{"compound": "(001)-oriented monoclinic In2ZrCl6 surface", "space_group": "C2/m", "system": "thickness t = 22.9 Å", "method": "HSE06", "remark": "doubtful: the cell may not be fully relaxed", "theoretical direct band gap [eV]": 3.692}
{"compound": "(001)-oriented monoclinic AgBS2 surface", "space_group": "C2/c", "system": "thickness t = 11.6 Å", "method": "HSEsol", "theoretical direct band gap [eV]": 2.931}
{"compound": "(010)-oriented monoclinic MgSe2 surface", "space_group": "C2/m", "system": "thickness t = 8.9 Å", "method": "HISS+SOC", "theoretical direct band gap [eV]": 1.159}
{"compound": "(010)-oriented monoclinic InGa3N2As2 surface", "space_group": "Cm", "system": "thickness t = 9.0 Å", "method": "HSE06", "theoretical direct band gap [eV]": 0.496}